According to SevenNet-l3i5 (machine-learned potential), Co₄Pd₃ (R3̄m, rhombohedral) has a formation energy of 0.04 eV/atom. At the hybrid DFT (HSE06) level, Pb₂SnTiO₆ (P4mm, tetragonal) shows a calculated minimum vertical band gap of 3.432 eV. According to DFT (r2SCAN), MgPb₃Se₃Te (Pmm2, orthorhombic) (remark: doubtful) has a directional harmonic mean hole mass ⟨1/mh*⟩⁻¹ of 0.120 m₀. According to DFT (r2SCAN), Ti₂CuAl (P2₁/m, monoclinic) (uniaxially strained by -2.4% along [100]) has a volume of 15.0 Å³/atom. According to HSE06+D3(BJ), La2CCl2 (P-3m1) has a calculated E_gap of 1.17 eV. According to optB86b-vdW, MnNi₃Se₂S₂ (Cmm2, orthorhombic) has a near-Fermi-level density of states (DOS, window half-width ≈ 0.2 eV) of 0.548 states/eV per atom. At the PBE0 level, Yb₄Sb₂O (I4/mmm, tetragonal) (at the lattice parameters of Yb₄As₂O) (remark: 4f levels left out) shows a calculated E_gap of 1.33 eV. According to DFT (r2SCAN), Y₂TiPd₆ (P6/mmm, hexagonal) (at the lattice parameters of Y₂TiCu₆) has a near-Fermi-level density of states (DOS, window half-width ≈ 0.2 eV) of 0.692 states/eV per atom, a spin polarisation of the electronic states near the Fermi level of 12.00 % and a highest spin magnetic moment among all atomic sites of 0.623 μB. At the rigid-ion Morse (force field) level, delafossite cuprous aluminate (R3̄m, rhombohedral) (+2% strain along [0001], no Poisson relaxation) shows a total energy per atom referenced to zero strain of 8.929 meV/atom and a σ (uniaxial, tension positive) of 13.89 GPa. According to hybrid DFT (HSE06), Sr₄Cu₆AlGa (Fmm2, orthorhombic) (at the lattice parameters of Sr₄Au₆AlGa) has a calculated E_gap of 0.00 eV. At the DFT (PBEsol) level, Ba3Ag3Cd2GaGe6 (F222) shows a volume of 22.8 Å³/atom. At the DFT (r2SCAN) level, Cs₃Rb₂CuBiSb (R3m, rhombohedral) (remark: doubtful) shows a directional harmonic mean hole mass ⟨1/mh*⟩⁻¹ of 1.165 m₀. At the MACE-MPA-0 (machine-learned potential) level, Y₂NiZn₃ (Pmm2, orthorhombic) shows a wavenumber of the lowest-lying optical phonon at the Brillouin zone centre (negative if imaginary) of 68.76 cm^-1. At the DFT (PBEsol) level, In7AlP8 (Amm2) shows a calculated minimum vertical band gap of 0.833 eV. At the PET-OMat-S (machine-learned potential) level, Ti₃Ni₄Ge₄ (Immm, orthorhombic) (pressurized to 9 GPa) shows a volume of 13.3 Å³/atom. At the rev-vdW-DF2 level, SbN₉ (R3̄, rhombohedral) (pressurized to 1 GPa) shows a calculated minimum vertical band gap of 2.499 eV.